First-principles data

corundum-type In2O3 (R-3c), Sr substituting for In, 1 in 16 | DFT-r2SCAN | calculated maximum gap around the Fermi energy: 1.727 eV | calculated HOMO-LUMO energy gap ΔEHL: 0.000 eV [experimental value: undoped In2O3 (corundum (α), R-3c): optical gap 3.7 eV]
WMnFeAl (F-43m) | DFT-HSE06 | N(E) within ~0.4 eV of EF: 0.086 states/eV per atom
Na2AlBS4 (C2) | HSE06+BSE | median photon energy of the optical transitions: 6.392 eV
HfMn2O3 (P-62c) | r2SCAN+rVV10 | magnetic moment per atom: 1.34 μB/atom
Ti4Ga5Sn (P4/m) | DFT-HSE06 | N(E) within ~0.2 eV of EF: 0.297 states/eV per atom
(100)-oriented InGa2As3 surface (C2), thickness t = 18.4 Å | DFT-HSE06 | calculated band gap: 1.27 eV
(110)-oriented Ti3MoN2 surface (C2/m), thickness t = 11.3 Å | HSEsol | work function: 3.31 eV
α-SnS (Pnma), Re substituting for Sn, 1 in 16 | PET-OMat-S (machine-learned potential) | substitutional energy: 3.18 eV
TiNi4Cu3 (I4/mmm) | DFT-PBEsol | mean atomic volume: 11.2 Å³ per atom
(110)-oriented tetragonal rutile vanadium dioxide surface, thickness t = 9.6 Å | DFT-PBEsol | magnetic moment per atom: 0.33 μB/atom
Sc6BiSb3Te2 (C2) | SOGGA (remark: doubtful: it includes the strain energy of another functional's geometry) | formation energy from the elements: -1.00 eV per atom
Sr2IrPt3Ga4 (P-4m2), neutral Ga-on-Pt antisite (4-fold site), 30-atom cell | r2SCAN+D3(BJ)+SOC | N(E) within ~0.4 eV of EF: 0.443 states/eV per atom
La9InAl2 (P4/mmm) | rSCAN | N(E) within ~0.4 eV of EF: 1.169 states/eV per atom
Cu2CdSnTe4 (I-42m) | HISS (remark: doubtful) | calculated maximum gap around the Fermi energy: 0.974 eV
AgCuAl6 (Fm-3m) | DFT (LDA) (remark: doubtful) | N(E) within ~0.4 eV of EF: 0.388 states/eV per atom
MgIn2Bi (P4/mmm), neutral interstitial carbon atom, 32 atoms per supercell | DFT-r2SCAN | maximum displacement of a host atom from its unrelaxed position: 0.507 Å
La2Pd4Ge3As (P4mm) | r2SCAN+SOC | N(E) within ~0.4 eV of EF: 0.482 states/eV per atom
FeCoAl12 (Amm2), neutral Al vacancy (next to 9 Al and 2 Co), 28-atom cell | DFT-r2SCAN | N(E) within ~0.4 eV of EF: 0.308 states/eV per atom
Ba2CaBiO6 (R-3), neutral vacancy on the barium sublattice, supercell size: 30 atoms, reference: pure elements | rev-vdW-DF2 (remark: doubtful: it includes the strain energy of another functional's geometry) | energy of formation: 9.86 eV
Y3PtZn3Si2 (P-62m) | DFT (LDA) (remark: doubtful: it includes the strain energy of another functional's geometry) | formation energy from the elements: -0.80 eV per atom
MoAl5 (C2/c), silver incorporated on the aluminum sublattice (next to 10 Al and 2 Mo), on 1 of 30 sublattice sites | DFT-PBEsol | substitutional energy: 0.23 eV
Mo3SnS7Te (P3m1), chromium incorporated on the molybdenum sublattice (site 1 of 3), on 1 of 9 sublattice sites | DFT-r2SCAN (remark: doubtful: it includes the strain energy of another functional's geometry) | substitutional energy: 1.15 eV
Sr6Sn2O (P-3m1) | MS-PBEl (remark: doubtful: the average over energy may be far from the value at the Fermi level itself, and can even change the other way) | N(E) within ~0.4 eV of EF: 0.225 states/eV per atom
Nb2W2Ge3Si5 (Pmm2), As substituting for Ge (site 2 of 3), 1 in 6 | PET-OMAD-S (machine-learned potential) | substitutional energy: -0.13 eV
(0001)-oriented A-type holmium oxide surface, thickness t = 11.5 Å | DFT-HSE06 (remark: not the ground state) | ionization potential (IP): 7.21 eV
Mg3Cd2Zn2O7 (Cm), neutral vacancy on the zinc sublattice (site 1 of 2), 42 atoms per supercell | DFT-HSE06 | calculated maximum gap around the Fermi energy: 1.459 eV | calculated HOMO-LUMO energy gap ΔEHL: 0.222 eV | total magnetization of the cell: 2 Bohr magnetons | largest local magnetic moment (spin contribution): 0.725 Bohr magnetons
Ag2HgSiSSe3 (Cm), Br substituting for S, 1 in 4 | DFT-HSE06 | substitutional energy: 0.74 eV
CrPS3Te (C2/m), sheet, 2 layers | r2SCAN+rVV10 | largest local magnetic moment (spin contribution): 2.889 Bohr magnetons
Rb5Co2O4 (P-1), iron incorporated on the cobalt sublattice (3-fold site), on 1 of 8 sublattice sites | DFT-PBEsol | calculated HOMO-LUMO energy gap ΔEHL: 0.000 eV
(110)-oriented Ta4NbMo5 surface (P4/mmm), thickness t = 4.5 Å | DFT-PBEsol | surface formation energy: 3.00 J/m2
Ni12ZnSb3 (P4/mmm), silver incorporated on the nickel sublattice (site 3 of 5), 8.33% Ag substitution | DFT-HSE06 | N(E) within ~0.4 eV of EF: 0.405 states/eV per atom
BaZn2Ga6 (P4/mmm), neutral vacancy on the gallium sublattice (10-fold site), 36 atoms per supercell | DFT-PBEsol | mean outward relaxation of the nearest neighbours around the defect: -0.090 Å | maximum displacement of a host atom from its unrelaxed position: 0.122 Å